Formula  Symmetry  System  Method  Result
lithium barium arsenide (LiBaAs)  P-6m2, #187  biaxially strained by +1.2% in the (0001) plane  SevenNet-l3i5 (machine-learned potential)  minimum optical phonon frequency ω_min at the Γ point (imaginary modes negative) 53.69 cm-1
ordered Nb0.8Ta0.2N  P-6m2, #187  -2% uniaxial strain parallel to [0001]  PBEsol  density of states N(E) averaged over approximately E_F ± 0.2 eV 0.118 states/eV per atom; elastic strain energy 10.80 meV atom⁻¹; longitudinal stress in uniaxial tension (+) or compression (−) -16.04 GPa
TaPO  P21/c, #14  -  MACE-MPA-0 (machine-learned potential)  minimum optical phonon frequency ω_min at the Γ point (imaginary modes negative) 32.01 cm-1
magnesium tin sulfide (MgSnS2)  P4/mmm, #123  -  revPBE  density of states N(E) averaged over approximately E_F ± 0.2 eV 0.047 states/eV per atom
CsCdP3O6  R3, #146  -  PBEsol  density 3.790 g/cm^3; average nearest-neighbour interatomic distance 1.769 Å; unit-cell parameter a 9.388 Å; length of lattice vector c 7.477 Å; avg. NN distance at the P site (2 neighbors) 1.589 Å
Zr4Al2CN  P-3m1, #164  -  PBEsol  atomic volume 16.5 Å³/atom
magnesium zinc oxide (Mg5ZnO6)  Cmmm, #65  -  HSE06@PBE  calculated electronic band gap 4.53 eV
ordered CuS0.6Se0.4  R3m, #160  -  MACE-MPA-0 (machine-learned potential)  minimum optical phonon frequency ω_min at the Γ point (imaginary modes negative) 34.39 cm-1
AgCoRhF6  P42nm  -  PBE+U  atomic volume 13.8 Å³/atom
ordered Al0.25Ga0.75Sb0.75As0.25  Cm, #8  -  PBEsol  minimum optical phonon frequency ω_min at the Γ point (imaginary modes negative) 43.53 cm-1
Ti4Co7Ge3Si3  R3m  at 4 GPa  PBEsol  density of states N(E) averaged over approximately E_F ± 0.4 eV 0.736 states/eV per atom
Hf2Nb2CrN5  I4/mmm  +2.4% biaxial strain in the (001) plane  PET-OMat-S (machine-learned potential)  atomic volume 11.3 Å³/atom